HSE06 run on zinc chromium fluoride ZnCrF6 in R-3, No. 148, ε_[0001] = +2.4%, uniaxial finished: total magnetic moment per atom = 0.2 μ_B/atom
r²SCAN run on Ca2Mn3AgGe4 in C222 finished: total magnetic moment per atom = 1.2 μ_B/atom